First-principles data

We ran GGA-PBEsol on Cl substituting for S in a sheet of TaS2 (1 in 24) (remark: doubtful) and found that its substitution energy is -0.48 eV. When the clinopyroxene magnesium metagermanate(001) surface (space group C2/c) (10.2 Å film) is calculated with GGA-PBEsol, the electron affinity is 3.77 eV. When monoclinic InGa2Sb3 (space group Cm) is calculated with GGA-PBE (remark: doubtful: it relaxed to a cell whose proportions differ from the given one's by over 8%), the lowest zone-center optical phonon frequency (negative if imaginary) is 44.63 cm⁻¹. We ran AM05 on the orthorhombic Ni2InSb(100) surface (space group Pmn2_1) (7.6 Å film) (remark: doubtful: it includes the strain energy of another functional's geometry) and found that its surface energy is 1.32 J/m2. We ran HSE on the NiAs-type chromium(II) telluride(11-20) surface (8.1 Å film) (remark: doubtful: this k-mesh is coarse for a metal) and found that its work function φ is 4.44 eV. When Li substituting for Ag in AgCuIn4 (space group I422) (1 in 4) is calculated with GGA-PBE, the electronic density of states near the Fermi level (within about 0.4 eV) is 0.365 states/eV per atom. We ran PW91 on a Hg-for-B substitution in calcite-type indium(III) borate (space group R-3c) (1 in 8) (remark: doubtful: it includes the strain energy of another functional's geometry) and found that its substitution energy is 9.64 eV. We ran r²SCAN+D3(BJ) on neutral S on the Hf site in trigonal HfSnSSe3 (space group P3m1) (24-atom cell, from the pure elements) and found that its formation enthalpy is 6.21 eV. When fluorite calcium difluoride is calculated with GGA-PBE, the theoretical largest spacing between adjacent energy levels near the Fermi level is 7.498 eV and the theoretical energy of the lowest unoccupied state relative to the highest occupied state is 7.498 eV. Experimentally, CaF2 (Fm-3m) has a band gap of 12.0 eV (298 K). We ran PBE+D3(BJ) on an atomically thin sheet of trigonal IrTe2 (iridium ditelluride) (space group P-3m1) (1 layer) and found that its electronic density of states near the Fermi level (within about 0.2 eV) is 0.844 states/eV per atom. When a Ga-for-Pb substitution in tetragonal PbSiGe2 (space group P-4m2) (12.5% Ga) is calculated with GGA-PBE (remark: doubtful), the electronic density of states near the Fermi level (within about 0.4 eV) is 0.161 states/eV per atom. When the orthorhombic Sn2SiGe3(100) surface (space group Imm2) (6.3 Å film, hydrogen-capped) is calculated with GGA-PBE (remark: doubtful: it includes the strain energy of another functional's geometry), the E_surf with the bulk solid and H2 molecules as reference states is 0.326 J/m2. When a neutral Pb vacancy in a sheet of PbO (plumbous oxide) (36-atom cell) is calculated with GGA-PBE (remark: doubtful), the work function φ is 4.41 eV. We ran r²SCAN on VS2O8 (space group R3) and found that its largest atomic spin magnetic moment is 1.143 μB. When NaTl (space group Fd-3m) is calculated with GGA-PBEsol, the electronic density of states near the Fermi level (within about 0.2 eV) is 0.412 states/eV per atom and the mean magnitude of the group velocity on the Fermi surface is 6.607 10⁵ m/s. When a sheet of Fe2AsPTe6 is calculated with GGA-PBE (remark: doubtful: the cell and its end members may not have kept one structure), the mixing energy relative to isostructural FePTe3 and FeAsTe3 sheets is 2.307 meV atom⁻¹. We ran GGA-PBEsol on a Si-for-Ge substitution in rhombohedral CdGeO3 (cadmium metagermanate) (space group R-3c) (1 in 8) and found that its substitution energy is -2.59 eV. When tetragonal Ca2TiGeO6 (space group P4/mmm) is calculated with rigid-ion Morse (force field), the mean atomic volume is 11.0 Å³ per atom. We ran PBEsol+D3(BJ) on the NaCl-type calcium monotelluride(001) surface (15.7 Å film) and found that its ionization potential (IP) is 4.62 eV. We ran GGA-PBEsol on a neutral Cs vacancy in rock-salt caesium chloride (space group Fm-3m) (32-atom cell) and found that its mean outward displacement of first-shell atoms from the defect site is 0.169 Å and its maximum atomic displacement in the host lattice is 0.169 Å. When hexagonal Y3FeCu (space group P6_3/m) is calculated with LDA (VWN), the total magnetic moment per atom is 0.00 Bohr magnetons per atom. We ran PBE0@PBE on the (010) surface of CsGaSe3 (space group P21/c) (12.8 Å film) and found that its ionization potential (IP) is 5.35 eV. When P substituting for As in LiAsSe2 (space group C2/m) (1 in 8) is calculated with WC, the theoretical energy of the lowest unoccupied state relative to the highest occupied state is 0.085 eV. When rhombohedral PtCoOSe (space group R3m) is calculated with GGA-PBE, the mean atomic volume is 14.2 Å³ per atom. We ran GGA-PBE on the monoclinic Al2B3N5(100) surface (space group C2) (6.3 Å film) and found that its ionization potential (IP) is 5.77 eV. We ran PET-OMAD-S (machine-learned potential) on the monoclinic ordered Sb2S1.5Te1.5(010) surface (space group C2/m) (8.2 Å film) and found that its surface energy is 0.25 J/m2. When hexagonal ordered Zn0.75Cd0.25Te (space group P6_3mc) is calculated with MACE-MPA-0 (machine-learned potential), the ΔEf is -0.49 eV atom⁻¹. When the tetragonal TiRhCoAl(110) surface (space group P4mm) (6.4 Å film) is calculated with RPBE, the electronic density of states near the Fermi level (within about 0.2 eV) is 0.528 states/eV per atom. When the B3 aluminium antimonide(110) surface (13.2 Å film) is calculated with RPBE, the electron affinity is 3.98 eV. As measured, it has an electron affinity of 3.6 eV (single crystal, (110) face, 300 K). When the trigonal HgZnSeTe(11-20) surface (space group P3m1) (8.6 Å film) is calculated with GGA-PBEsol, the ⟨dNN⟩ is 2.502 Å, the film thickness measured between the outermost atomic centers is 6.849 Å and the shortest interatomic distance d_min is 2.368 Å. When rhombohedral CoPtSi4 (space group R-3m) is calculated with GGA-PBEsol, the electronic density of states near the Fermi level (within about 0.4 eV) is 0.202 states/eV per atom. When tetragonal WGeSi (space group I4mm) is calculated with GGA-PBE, the second-order elastic constant C13 is 92.93 GPa, the second-order elastic constant C33 is 415.3 GPa and the second-order elastic constant C44 is 163.4 GPa.